First-principles data

r2SCAN+rVV10 gives GeO5Sc2 in C2/c ([010] axis strained uniaxially by -2%) (remark: doubtful) a hole effective mass mh* harmonically averaged over directions of 2.924 m0.

AM05 gives Br2Li4O in I4/mmm a hole effective mass mh* harmonically averaged over directions of 1.721 m0.

HSE06 gives tetragonal SrSnO3 in I4/mcm (at 3 GPa) (remark: doubtful) a hole effective mass mh* harmonically averaged over directions of 1.774 m0.

PBEsol predicts that CsF6HgIn in P312 (remark: doubtful: two programs disagree under PBEsol) has a hole effective mass mh* harmonically averaged over directions of 7.702 m0.

HSE06 gives BiCsO5Sr2 in Immm (remark: doubtful) a hole effective mass mh* harmonically averaged over directions of 1.831 m0.

MS-PBEl predicts that B2Ge2H12N2 in P2_1/c (at a pressure of 2 GPa) has a hole effective mass mh* harmonically averaged over directions of 1.361 m0.

r2SCAN gives silver tetracyanoborate (AgBC4N4) in P-43m (remark: doubtful) a hole effective mass mh* harmonically averaged over directions of 4.626 m0.

GLLB-SC gives BiF6Tl in Fm-3m ([001] axis strained uniaxially by +1.2%) (remark: doubtful: the differences between the cells may be largely numerical noise or rounding) a hole effective mass mh* harmonically averaged over directions of 0.953 m0.

GAM gives PbSn4Te5 in C2/m (remark: doubtful: the gap is so narrow that the bands may be inverted) a hole effective mass mh* harmonically averaged over directions of 0.047 m0.

PBEsol gives Al3As3In2Sb2 in Imm2 ((001) in-plane biaxial strain of +0.5%) a hole effective mass mh* harmonically averaged over directions of 0.100 m0, a ΔE vs. the undeformed cell of 0.334 meV atom⁻¹ and a mean in-plane normal stress in the tension-positive convention of 0.400 GPa.

MVS predicts that BeCdHgSe3 in P3m1 ((0001) in-plane biaxial strain of -1%) has a hole effective mass mh* harmonically averaged over directions of 0.388 m0.

PBEsol gives NaTiPO5 in C2/c (remark: doubtful) a hole effective mass mh* harmonically averaged over directions of 1.354 m0.

PBEsol gives LiTlTe2 in I-42d a hole effective mass mh* harmonically averaged over directions of 0.318 m0.

LDA predicts that C3H6O in P2_1/c has a hole effective mass mh* harmonically averaged over directions of 5.423 m0.

r2SCAN gives Mg5Se4Te in I4/m a hole effective mass mh* harmonically averaged over directions of 0.402 m0.

r2SCAN+D4 gives O8P2Zn3 in P-1 ([010] axis strained uniaxially by -1.5%) a hole effective mass mh* harmonically averaged over directions of 1.690 m0, a ΔE vs. the undeformed cell of 0.588 meV atom⁻¹ and a uniaxial stress (tension positive) of -1.157 GPa.

r2SCAN gives Gd2S3-type yttrium oxide in Pnma (+1.6% biaxial (001) strain at constant perpendicular cell length) (remark: doubtful) a hole effective mass mh* harmonically averaged over directions of 1.376 m0.

LDA predicts that AlH5Na2 in P4/mmm ((110) in-plane biaxial strain of +3.6%) has a hole effective mass mh* harmonically averaged over directions of 0.831 m0, a median optical transition energy of 6.459 eV, a ΔE vs. the undeformed cell of 4.318 meV atom⁻¹ and a mean in-plane normal stress in the tension-positive convention of 1.873 GPa.

r2SCAN+D3(BJ) predicts that ferrocene (C10H10Fe) in P2_1/c (at a pressure of 4 GPa) (remark: doubtful) has a hole effective mass mh* harmonically averaged over directions of 7.908 m0.

PBEsol gives Au3PS2Te2 in Pc a hole effective mass mh* harmonically averaged over directions of 0.780 m0.

HLE17 predicts that C12H30I4N2 in C2/m (at a pressure of 3 GPa) (remark: doubtful) has a hole effective mass mh* harmonically averaged over directions of 3.818 m0.

GAM gives C2Cl16Si6 in P-1 (remark: doubtful) a hole effective mass mh* harmonically averaged over directions of 7.093 m0.

mBEEF gives Ag2MgSe4Si in I-42m a hole effective mass mh* harmonically averaged over directions of 0.898 m0.

r2SCAN gives Ge4S3SnTe2 in R3m a hole effective mass mh* harmonically averaged over directions of 0.368 m0.